First-principles data

According to Stillinger-Weber (force field), CdHg2SeTe2 in P3m1 (+1.8% shear strain between [1-100] and [11-20]) has a lowest zone-centre optic mode frequency (negative when imaginary) of 34.19 1/cm.
At the PBE level, yttrium orthoaluminate in I4/mcm (remark: doubtful: it includes the strain energy of another functional's geometry) shows a formation enthalpy of -3.23 eV atom⁻¹. Experimentally, YAlO3 (perovskite, Pnma) has a formation enthalpy of -1813.4 kJ/mol (298 K).
According to PBEsol, a 2D sheet of VSnSe4 (vanadium tin selenide) has a length of lattice vector a of 3.464 angstrom, a unit cell dimension b of 6.573 angstrom, a mean nearest-neighbour distance of 2.521 angstrom, a z_max − z_min of the atomic positions of 3.123 angstrom, a minimum first-shell distance around Se of 2.469 angstrom and a distance from selenium to the furthest atom in its first coordination sphere of 2.723 angstrom.
According to PW91, Ni in Fm-3m (spins ferromagnetic) has a magnetization M of 0.61 Bohr magnetons per atom. Experimentally, Ni (Fm-3m) has a saturation moment per atom of 0.606 μB (extrapolated to 0 K).
At the PBEsol level, TaZrPt2Te8 (tantalum zirconium platinum telluride) in P2/m shows a V/N of 26.7 A^3/atom.
According to LDA, L12 scandium trialuminide in Pm-3m has a V/N of 16.4 A^3/atom.
According to PBEsol, ordered InP0.5Sb0.5 in R3m (+4.5% shear strain between [1-100] and [11-20]) has an energy difference ΔE with respect to the unstrained lattice of 4.441 meV/atom and a σ_shear of 1.107 GPa.
According to PBE+D3(BJ), TiSSe in P3m1 has a mean density of states in a window of roughly ±0.2 eV centred on E_F of 0.249 states/eV per atom and a mean Fermi velocity ⟨v_F⟩ of 3.660 10⁵ m/s.
At the GLLB-SC level, Li4SiGeO6 in Cm (+2.4% uniaxial strain along [001], other dimensions held) (remark: doubtful: the differences between the cells may be largely numerical noise or rounding) shows a m_e* of 0.65 m_e.
According to PBEsol, GePbCSn in P3m1 (+1.5% biaxial strain in the (0001) plane) has an energy difference ΔE with respect to the unstrained lattice of 3.902 meV/atom and a mean in-plane normal stress in the tension-positive convention of 1.880 GPa.
According to revPBE+D3, MgCdZnO3 in P3m1 (+3% uniaxial strain along [0001]) has an energy difference ΔE with respect to the unstrained lattice of 5.962 meV/atom and a uniaxial stress (tension positive) of 4.840 GPa.
At the WC level, C15 V2Zr shows a mean density of states in a window of roughly ±0.2 eV centred on E_F of 1.853 states/eV per atom.
At the PET-OMat-S (machine-learned potential) level, ordered Cs0.5K0.25Li0.25Cl in P4mm shows an elastic constant C44 of 3.04 GPa, a ν_H of 0.346, a longitudinal acoustic velocity (polycrystalline average) of 2.516 km/s, an isotropic aggregate V_S of 1.221 km/s and an elastic Debye temperature θ_D of 123.1 K.
According to PBEsol, AlNbO4 in P-4m2 (at 20 GPa) has a V/N of 8.9 A^3/atom.
At the rSCAN level, HSe in P4_12_12 shows a m_e* of 0.86 m_e.
At the PBE level, tetragonal lead titanate (-1.5% uniaxial strain along [001]) shows a calculated band gap of 1.90 eV.
According to LDA, Zn2SSe in P3m1 (+0.75% biaxial strain in the (0001) plane) has a static dielectric constant of 9.4.
At the r²SCAN+rVV10 level, ordered Ge0.25Si0.75C in Pmm2 (-2% biaxial strain in the (001) plane) shows a V/N of 10.9 A^3/atom.
At the CHGNet 0.3.0 (machine-learned potential) level, Mo6SbS8 in R-3 (+4.5% biaxial strain in the (0001) plane, other dimensions held) shows an energy difference ΔE with respect to the unstrained lattice of 11.07 meV/atom and a mean in-plane normal stress in the tension-positive convention of 1.944 GPa.
According to LDA, Cd6SSe2Te3 in C2/m has a mean density of states in a window of roughly ±0.4 eV centred on E_F of 0.275 states/eV per atom.
At the PBEsol level, PbMgSSe in P3m1 shows a formation enthalpy of -0.76 eV atom⁻¹.
According to PBE, FeNi5O6 (iron nickel oxide) in C2/m (+2% biaxial strain in the (001) plane) (remark: not the ground state; doubtful) has a magnetization M of 1.16 Bohr magnetons per atom.
At the SevenNet-0 (machine-learned potential) level, SbNb2VO10 in Pm shows a lowest zone-centre optic mode frequency (negative when imaginary) of -525.9 1/cm.
At the PBE level, CsCl-type cesium auride in Pm-3m shows a ν_H of 0.230, a longitudinal acoustic velocity (polycrystalline average) of 1.833 km/s, an isotropic aggregate V_S of 1.085 km/s and an elastic Debye temperature θ_D of 104.1 K. Measurements on it find a Debye temperature of 72 K (CsCl type, 4.2 K, from recoil-free fraction relative to metallic Au, at 1 bar, 197Au Mössbauer spectroscopy).
At the PBE level, Ni2HoGeC in Cmcm shows a length of lattice vector a of 3.699 angstrom, a unit cell dimension b of 11.04 angstrom and a length of lattice vector c of 6.787 angstrom.
At the PBE+D3(BJ) level, ordered In0.5Ga0.5S0.375Se0.625 in P3m1 (+4.5% shear strain between [1-100] and [0001]) shows a mean nearest-neighbour distance of 2.522 angstrom, a minimum first-shell distance around Se of 2.490 angstrom and a distance from selenium to the furthest atom in its first coordination sphere of 2.619 angstrom.
According to r2SCAN, rock-salt holmium antimonide (on the lattice of HoBi) has a magnetization M of 1.97 Bohr magnetons per atom.
At the SevenNet-l3i5 (machine-learned potential) level, Al3Ta3N8 (aluminum tantalum nitride) in Pm (remark: without LO-TO splitting) shows a highest-frequency Γ mode without LO–TO splitting of 896 1/cm.
At the PBEsol level, InGa5Al2N8 in I-4m2 shows a V/N of 11.6 A^3/atom.
At the PBE level, ordered AgCl0.5I0.5 in Amm2 (remark: doubtful) shows a mean density of states in a window of roughly ±0.2 eV centred on E_F of 0.027 states/eV per atom.
At the LDA level, ordered AlP0.5As0.25Sb0.25 in Cm shows a formation enthalpy of -0.43 eV atom⁻¹.
At the PET-OMat-S (machine-learned potential) level, ScGaN2 in Cm (-2.25% biaxial strain in the (001) plane) shows a V/N of 12.7 A^3/atom.